With PBEsol, we obtain for InGa₅P₅Sb in P3m1 a ΔE_f of -0.26 eV per atom.
With r2SCAN+rVV10, we obtain for Hf₃NbC₄ in Cmmm a ΔE_f of -1.09 eV per atom.
Calculations on Zn₄Si in I4̄2m with LDA yield a ΔE_f of 0.30 eV per atom.
With r²SCAN, we obtain for Eu₂Pd₄AsP₃ in Amm2 a ΔE_f of -0.97 eV per atom.
With vdW-DF-C09, we obtain for Hf2ZrMoSe8 in C2/m (remark: not the ground state; doubtful: it includes the strain energy of another functional's geometry) a ΔE_f of -1.10 eV per atom.
Calculations on HfAu₂Al in Fm3̄m with PET-OMAD-S (machine-learned potential) yield a ΔE_f of -0.54 eV per atom.
Calculations on Sr₂PdCu in R3m with WC yield a ΔE_f of -0.31 eV per atom.
With MACE-MPA-0 (machine-learned potential), we obtain for YLuSi₂O₇ in C2 a ΔE_f of -3.43 eV per atom.
With LDA, we obtain for NiTe₂ in Pnnm a ΔE_f of -0.12 eV per atom. In experiments on NiTe2 (P-3m1), the formation enthalpy is -21 kcal/mol, or -0.304 eV/atom (298 K).
Calculations on beta-RuP₄ in P1̄ with PBEsol yield a ΔE_f of -0.53 eV per atom.
With LDA, we obtain for Mg₄GeSe₃S₂ in Cm a ΔE_f of -1.16 eV per atom.
Calculations on Cu₂HgGeS₂Te₂ in Fmm2 with r2SCAN+SOC yield a ΔE_f of -0.23 eV per atom.